DFT results

| Compound | Case | Theory | Remark | Segregation energy from a substitutional site in bulk TiSi2 (negative if bound) [eV] |
|---|---|---|---|---|
| ruthenium substituted for titanium at the (011) twin boundary in C54-structured TiSi<sub>2</sub> | substituting on the most open Ti site, one solute atom per 1.13 nm², with a the shortest axis and c the longest | r2SCAN | not checked against measurements | 0.16 |